Simulation summary

amorphous In-Ga-Zn-O (In:Ga:Zn = 2:1:3), Zn atom (bonded to 4 O; 3.45 Å from the defect) at an O vacancy holding one H (charge -1; as H on metal; the missing O was bonded to 3 In; nearest metals In at 2.1 Å, In at 2.6 Å, In at 2.6 Å, Ga at 2.6 Å and Ga at 3.1 Å) | HSE06 on r2SCAN geometries (remark: such values missed their lab check; a learned potential made the glass; the structure isn't a minimum in HSE06; it may ionize in a larger cell; metals trap two of the electrons, and in HSE06 such forms are almost never as stable as charge +1) | C_Q(⁶⁷Zn) 25.5 MHz
amorphous In-Ga-Zn oxide (In:Ga:Zn = 1:4:1), Zn atom (bonded to 5 O at 1.96 to 2.26 Å), defect-free, quenched sample 8 | LAK on r2SCAN geometries (remark: such values missed their lab check; a learned potential made the glass) | C_Q(⁶⁷Zn) -29.0 MHz
a-InZnO (In:Zn = 2:1), Zn atom (bonded to 4 O at 1.97 to 2.05 Å), quenched sample no. 4, free of defects | LAK on r2SCAN geometries (remark: such values missed their lab check; a learned potential made the glass; the sign means little, as η is near 1) | C_Q(⁶⁷Zn) 14.3 MHz
amorphous In-Ga-Zn-O (In:Ga:Zn = 1:3:6), Zn atom (bonded to 5 O at 1.93 to 2.45 Å), quenched sample no. 8, free of defects | r2SCAN with semicore states (remark: such values missed their lab check; a learned potential made the glass) | C_Q(⁶⁷Zn) 23.3 MHz
a-InZnO (In:Zn = 1:2), Zn atom (bonded to 5 O at 1.91 to 2.40 Å), quenched sample no. 3, free of defects | r2SCAN with semicore states (remark: such values missed their lab check; a learned potential made the glass) | C_Q(⁶⁷Zn) -18.9 MHz
amorphous In-Ga-Zn oxide (In:Ga:Zn = 1:1:2), Zn atom (bonded to 4 O; 3.16 Å from the defect) at an O vacancy holding one H (charge +1; as H on metal; the missing O was bonded to 1 Ga and 3 Zn; nearest metals Zn at 1.8 Å, Zn at 1.8 Å, Zn at 2.2 Å, Ga at 2.7 Å and Zn at 3.3 Å) | DFT-r2SCAN (remark: such values missed their lab check; a learned potential made the glass) | C_Q(⁶⁷Zn) 21.3 MHz | asymmetry parameter η of the electric field gradient tensor 0.57
a-GaZnO (Ga:Zn = 1:2), Zn atom (bonded to 5 O; 3.97 Å from the defect) at an O vacancy holding two H (charge +2; as one H on metal and a hydroxyl; the missing O was bonded to 1 Ga and 3 Zn; nearest metals Ga at 1.7 Å, Zn at 2.1 Å, Zn at 2.3 Å, Zn at 2.9 Å and Ga at 3.4 Å) | DFT-r2SCAN (remark: such values missed their lab check; a learned potential made the glass) | C_Q(⁶⁷Zn) -16.9 MHz | asymmetry parameter η of the electric field gradient tensor 0.70
amorphous In-Zn oxide (In:Zn = 1:5), Zn atom (bonded to 4 O at 1.91 to 2.06 Å), defect-free, quenched sample 5 | LAK on r2SCAN geometries (remark: such values missed their lab check; a learned potential made the glass) | C_Q(⁶⁷Zn) 16.6 MHz
amorphous In-Ga-Zn-O (In:Ga:Zn = 2:1:2), Zn atom (bonded to 4 O; 2.40 Å from the defect) at interstitial H (charge -1; as a hydroxyl; nearest metals Zn at 2.3 Å, Zn at 2.4 Å, In at 2.4 Å, Zn at 2.5 Å and Ga at 3.3 Å) | DFT-r2SCAN (remark: such values missed their lab check; a learned potential made the glass; it may ionize in a larger cell; metals trap two of the electrons, and in HSE06 such forms are almost never as stable as charge +1) | C_Q(⁶⁷Zn) -16.8 MHz | asymmetry parameter η of the electric field gradient tensor 0.13
a-InZnO (In:Zn = 1:3), Zn atom (bonded to 4 O; 3.21 Å from the defect) at an O vacancy holding one H (charge -1; as H on metal; the missing O was bonded to 2 In and 1 Zn; nearest metals Zn at 1.9 Å, In at 2.1 Å, In at 2.2 Å, Zn at 2.6 Å and Zn at 2.9 Å) | HSE06 on r2SCAN geometries (remark: such values missed their lab check; a learned potential made the glass; it may ionize in a larger cell; metals trap two of the electrons, and in HSE06 such forms are almost never as stable as charge +1) | C_Q(⁶⁷Zn) -14.8 MHz
amorphous In-Ga-Zn-O (In:Ga:Zn = 4:1:1), Zn atom (bonded to 4 O; 3.67 Å from the defect) at an O vacancy holding one H (charge -1; as H on metal; the missing O was bonded to 3 In; nearest metals In at 2.0 Å, In at 2.1 Å, In at 2.3 Å, In at 3.1 Å and In at 3.3 Å) | HSE06 on r2SCAN geometries (remark: such values missed their lab check; a learned potential made the glass; metals trap two of the electrons, and in HSE06 such forms are almost never as stable as charge +1; includes a lasting rearrangement of the glass) | C_Q(⁶⁷Zn) 27.3 MHz
a-GaZnO (Ga:Zn = 2:1), Zn atom (bonded to 4 O; 3.63 Å from the defect) at an O vacancy (charge 0; the missing O was bonded to 3 Ga; nearest metals Ga at 1.6 Å, Ga at 1.7 Å, Zn at 3.4 Å, Zn at 3.4 Å and Ga at 3.5 Å) | DFT-r2SCAN (remark: such values missed their lab check; a learned potential made the glass; includes a lasting rearrangement of the glass) | C_Q(⁶⁷Zn) 18.9 MHz | asymmetry parameter η of the electric field gradient tensor 0.48
amorphous In-Ga-Zn-O (In:Ga:Zn = 1:1:4), Zn atom (bonded to 5 O; 2.65 Å from the defect) at interstitial H (charge +1; as a hydroxyl; nearest metals Zn at 2.4 Å, Zn at 2.4 Å, Zn at 2.5 Å, Zn at 2.7 Å and In at 2.7 Å) | LAK on r2SCAN geometries (remark: such values missed their lab check; a learned potential made the glass; the sign means little, as η is near 1) | C_Q(⁶⁷Zn) 9.1 MHz
a-GaZnO (Ga:Zn = 1:5), Zn atom (bonded to 4 O at 1.93 to 2.12 Å), quenched sample no. 6, free of defects | LAK on r2SCAN geometries (remark: such values missed their lab check; a learned potential made the glass) | C_Q(⁶⁷Zn) 25.0 MHz
low-density a-InGaZnO4 (ρ = 5.24 g/cm³), Zn atom (bonded to 5 O; to 4 O without the defect; 3.78 Å from the defect) at an O vacancy holding one H (charge -1; as H on metal; the missing O was bonded to 2 In and 1 Zn; nearest metals In at 1.5 Å, In at 1.8 Å, Zn at 2.1 Å, Ga at 3.3 Å and Zn at 3.5 Å) | LAK on r2SCAN geometries (remark: such values missed their lab check; a learned potential made the glass; it may ionize in a larger cell; metals trap two of the electrons, and in HSE06 such forms are almost never as stable as charge +1) | C_Q(⁶⁷Zn) -21.6 MHz
amorphous In-Ga-Zn-O (In:Ga:Zn = 3:2:1), Zn atom (bonded to 4 O; to 5 O without the defect; 2.28 Å from the defect) at an O vacancy holding one H (charge +1; as H on metal; the missing O was bonded to 1 In, 1 Ga and 2 Zn; nearest metals In at 2.0 Å, Zn at 2.1 Å, Zn at 2.3 Å, Ga at 2.5 Å and In at 3.6 Å) | LAK on r2SCAN geometries (remark: such values missed their lab check; a learned potential made the glass; includes a lasting rearrangement of the glass) | C_Q(⁶⁷Zn) 16.8 MHz